DFT results

Si(100)-(2×1):Cl with one Cl per dimer atom, etch step (*Ge)2(*GeCl)SiCl + HCl(g) → (*Ge)(*GeCl)SiCl2 + *GeH (HCl breaking the Si-Ge back bond; Ge in place of three of the site's Si neighbours), 1.18 nm² surface cell | transition-state theory on rev-vdW-DF2//r²SCAN+rVV10 (remark: r2SCAN+rVV10 missed its lab check on barriers; a higher saddle may lie on the way) | log10 of the rate of passage through the TS in s⁻¹ per free site from the gas-phase reactant at 1 Torr and 25 °C: -20.7 | log10 of the rate of passage through the TS in s⁻¹ per free site from the gas-phase reactant at 1 Torr and 250 °C: -10.6 | log10 of the rate of passage through the TS in s⁻¹ per free site from the gas-phase reactant at 1 Torr and 600 °C: -5.1 | log10(k/s⁻¹) for barrier crossing from the adsorbed state at 25 °C: -14.5 | log10(k/s⁻¹) for barrier crossing from the adsorbed state at 250 °C: -3.4
clean GaAs(001)-c(4×4)β, reaction Al(CH3)3(g) → Al(CH3)2* + CH3* (dissociative adsorption) at the two atoms of one dimer (bare As and bare As), the dimer is the middle one of its block, 1.28 nm² cell | transition-state theory on rev-vdW-DF2//r²SCAN+rVV10 (remark: r2SCAN+rVV10 missed its lab check on barriers) | log rate (base 10, s⁻¹ per free site) with the gas at 1 Torr as the initial state, at 400 °C: -7.1 | log rate (base 10, s⁻¹ per free site) with the gas at 1 Torr as the initial state, at 550 °C: -5.7 | log rate (base 10, s⁻¹ per free site) with the gas at 1 Torr as the initial state, at 700 °C: -4.8 | log10(k/s⁻¹) from the adsorbed state at 400 °C: 1.2 | log10(k/s⁻¹) from the adsorbed state at 550 °C: 3.2 | log10(k/s⁻¹) from the adsorbed state at 700 °C: 4.6
4H-polytype SiC(11-20) covered by H, reaction SiCl2(g) + H* → SiHCl2* (insertion in a surface bond) at a surface Si atom, 1.07 nm² surface cell | transition-state theory on r²SCAN+rVV10 (remark: not checked against measurements) | log rate (base 10, s⁻¹ per free site) with the gas at 1 Torr as the initial state, at 1100 °C: 0.5 | log rate (base 10, s⁻¹ per free site) with the gas at 1 Torr as the initial state, at 1350 °C: 0.7 | log rate (base 10, s⁻¹ per free site) with the gas at 1 Torr as the initial state, at 1600 °C: 0.9 | log10(k/s⁻¹) from the adsorbed state at 1100 °C: 9.2 | log10(k/s⁻¹) from the adsorbed state at 1350 °C: 9.7 | log10(k/s⁻¹) from the adsorbed state at 1600 °C: 10.0
α-cristobalite SiO2(101) with 4.9 Si-CH3 per nm², etch step (*O)3Si(CH3) + HCl(g) → (*O)3SiCl + CH4(g) (HCl replacing CH3), 1.63 nm² cell | transition-state theory on r²SCAN+rVV10 (remark: this method missed its lab check on barriers) | log10 of the rate of passage through the TS in s⁻¹ per free site from the gas-phase reactant at 1 Torr and 25 °C: -25.6 | log10 of the rate of passage through the TS in s⁻¹ per free site from the gas-phase reactant at 1 Torr and 250 °C: -13.5 | log10 of the rate of passage through the TS in s⁻¹ per free site from the gas-phase reactant at 1 Torr and 600 °C: -6.9 | log10(k/s⁻¹) for barrier crossing from the adsorbed state at 25 °C: -21.0 | log10(k/s⁻¹) for barrier crossing from the adsorbed state at 250 °C: -6.8 | log10(k/s⁻¹) for barrier crossing from the adsorbed state at 600 °C: 0.7
otherwise hydrogen-covered Si0.5Ge0.5(001)-(2×1) surface, epitaxially strained to the Si lattice parameter (−2.0%), reaction SiH2Cl2(g) → SiH2Cl* + Cl* (dissociative adsorption) at the two atoms of one dimer (bare Ge and bare Ge), 2.36 nm² surface cell | transition-state theory on HSE06-D3(BJ)//r²SCAN+rVV10 (remark: r2SCAN+rVV10 missed its lab check on barriers; one random arrangement of the alloy) | log rate (base 10, s⁻¹ per free site) with the gas at 1 Torr as the initial state, at 400 °C: 1.9 | log rate (base 10, s⁻¹ per free site) with the gas at 1 Torr as the initial state, at 600 °C: 1.8 | log rate (base 10, s⁻¹ per free site) with the gas at 1 Torr as the initial state, at 800 °C: 1.8 | log rate (base 10, s⁻¹ per free site) with the gas at 1 Torr as the initial state, at 1000 °C: 1.9 | log10(k/s⁻¹) from the adsorbed state at 400 °C: 8.6 | log10(k/s⁻¹) from the adsorbed state at 600 °C: 9.4
surface-fluorinated monoclinic HfO2(-111) (F coverage: 18.3 atoms/nm²), ligand transfer F* + Hhfac → hfac* + HF, which hands hfac to a top Hf atom (originally bonded to 5 F and 3 O), 1.31 nm² surface cell | transition-state theory on RPBE//r²SCAN+rVV10 (remark: r2SCAN+rVV10 missed its lab check on barriers; the barrier may be largely the molecule's release from another site; the starting site has a lower form; the surface is metastable, as it has a lower form) | lg(r/s⁻¹) per free surface site at 150 °C, starting from the gas at a pressure of 1 Torr: -25.8 | lg(r/s⁻¹) per free surface site at 250 °C, starting from the gas at a pressure of 1 Torr: -21.1 | lg(r/s⁻¹) per free surface site at 350 °C, starting from the gas at a pressure of 1 Torr: -17.9
surface site with coordination number 5 on α-AlF3(01-12), ligand transfer F* + SiCl2(CH3)2 → Cl* + SiFCl(CH3)2, which hands Cl to a top Al atom (originally bonded to 5 F), 1.92 nm² surface cell | transition-state theory on RPBE//r²SCAN+rVV10 (remark: r2SCAN+rVV10 missed its lab check on barriers; the products lie above the transition state) | lg(r/s⁻¹) per free surface site at 250 °C, starting from the gas at a pressure of 1 Torr: -7.0 | lg(r/s⁻¹) per free surface site at 350 °C, starting from the gas at a pressure of 1 Torr: -5.9
β-Si3N4(0001) with 6.0 NH2 and 6.0 NH per nm², etch step (*N)2(*NH)TiF + H2O(g) → (*N)2TiF(OH)···*NH2 (H2O adding across the Ti-N back bond (to *NH); Ti in place of the reacting Si atom), 1.50 nm² cell | transition-state theory on HSE06-D3(BJ)//r²SCAN+rVV10 with a ωB97M-V cluster correction (remark: r2SCAN+rVV10 missed its lab check on barriers) | log10 of the rate of passage through the TS in s⁻¹ per free site from the gas-phase reactant at 1 Torr and 25 °C: -3.3 | log10 of the rate of passage through the TS in s⁻¹ per free site from the gas-phase reactant at 1 Torr and 250 °C: -1.2 | log10 of the rate of passage through the TS in s⁻¹ per free site from the gas-phase reactant at 1 Torr and 600 °C: 0.0 | log10(k/s⁻¹) for barrier crossing from the adsorbed state at 25 °C: -0.8 | log10(k/s⁻¹) for barrier crossing from the adsorbed state at 250 °C: 4.4 | log10(k/s⁻¹) for barrier crossing from the adsorbed state at 600 °C: 7.1
Ge(100)-(2×1):H, one H per surface dimer atom, reaction Ge-H* + AlMe3 → Ge-AlMe2* + CH4 (ligand exchange on a hydrogen-ended surface), 1.28 nm² surface cell | transition-state theory on HSE06-D3(BJ)//r²SCAN+rVV10 (remark: not checked against measurements) | log rate (base 10, s⁻¹ per free site) with the gas at 1 Torr as the initial state, at 100 °C: -2.1 | log rate (base 10, s⁻¹ per free site) with the gas at 1 Torr as the initial state, at 200 °C: -1.5 | log rate (base 10, s⁻¹ per free site) with the gas at 1 Torr as the initial state, at 300 °C: -1.1 | log rate (base 10, s⁻¹ per free site) with the gas at 1 Torr as the initial state, at 400 °C: -0.9 | log10(k/s⁻¹) from the adsorbed state at 100 °C: 1.8 | log10(k/s⁻¹) from the adsorbed state at 200 °C: 4.2
amorphous Al2O3 surface with 7.2 fluorine atoms per square nanometer, etch step *AlF2 + HF(g) → *AlF2-F + H (on 1 O) (HF splitting its H-F bond), starting bonds around the site's Al atom, in Å: r(Al–F) = 1.65 and 1.72, r(Al–O) = 1.79 and 1.82, lateral cell area 1.11 nm² | transition-state theory on r²SCAN+rVV10 (remark: not checked against measurements; a higher saddle may lie on the way; a lower path may exist; one patch of a glass that a learned potential made; one site of one small amorphous model; the surface is metastable, as it has a lower form) | log10 of the rate of passage through the TS in s⁻¹ per free site from the gas-phase reactant at 1 Torr and 250 °C: 3.3 | log10 of the rate of passage through the TS in s⁻¹ per free site from the gas-phase reactant at 1 Torr and 600 °C: 2.9 | log10(k/s⁻¹) for barrier crossing from the adsorbed state at 25 °C: -2.3 | log10(k/s⁻¹) for barrier crossing from the adsorbed state at 250 °C: 4.1 | log10(k/s⁻¹) for barrier crossing from the adsorbed state at 600 °C: 7.6
H-covered diamond(001)-2×1, reaction H(g) + H* → H2(g) (abstraction by a radical) at a surface C atom, 1.01 nm² surface cell | transition-state theory on RPBE//r²SCAN+rVV10 (remark: r2SCAN+rVV10 missed its lab check on barriers) | log rate (base 10, s⁻¹ per free site) with the gas at 1 Torr as the initial state, at 700 °C: 4.8 | log rate (base 10, s⁻¹ per free site) with the gas at 1 Torr as the initial state, at 900 °C: 4.9 | log rate (base 10, s⁻¹ per free site) with the gas at 1 Torr as the initial state, at 1100 °C: 5.0
H-terminated GaP(001)-(2×2), reaction AsH3(g) + H* → AsH2* + H2(g) (exchange with a surface group; the molecule's H atom bonds to the surface group's H atom, and the rest of the molecule stays on the surface) at a surface P atom, 1 H/dimer, cell area 1.18 nm² | transition-state theory on RPBE//r²SCAN+rVV10 (remark: not checked against measurements) | log rate (base 10, s⁻¹ per free site) with the gas at 1 Torr as the initial state, at 400 °C: -9.1 | log rate (base 10, s⁻¹ per free site) with the gas at 1 Torr as the initial state, at 550 °C: -6.9 | log rate (base 10, s⁻¹ per free site) with the gas at 1 Torr as the initial state, at 700 °C: -5.4
H-terminated GaN(000-1), reaction H(g) + H* → H2(g) (abstraction by a radical) at a surface N atom, 3/4 ML H, 1.05 nm² supercell | transition-state theory on r²SCAN+rVV10 (remark: this method missed its lab check on barriers) | log rate (base 10, s⁻¹ per free site) with the gas at 1 Torr as the initial state, at 700 °C: 4.8 | log rate (base 10, s⁻¹ per free site) with the gas at 1 Torr as the initial state, at 900 °C: 5.0 | log rate (base 10, s⁻¹ per free site) with the gas at 1 Torr as the initial state, at 1100 °C: 5.1
clean AlN(11-20) surface, reaction SiH4(g) → SiH3* + H* (dissociative adsorption; SiH3 goes to the N atom and H to the Al atom) at two bonded surface atoms (bare Al and bare N), 1.07 nm² surface cell | transition-state theory on RPBE//r²SCAN+rVV10 (remark: r2SCAN+rVV10 missed its lab check on barriers) | log rate (base 10, s⁻¹ per free site) with the gas at 1 Torr as the initial state, at 1100 °C: 1.9 | log rate (base 10, s⁻¹ per free site) with the gas at 1 Torr as the initial state, at 1350 °C: 2.0 | log rate (base 10, s⁻¹ per free site) with the gas at 1 Torr as the initial state, at 1600 °C: 2.0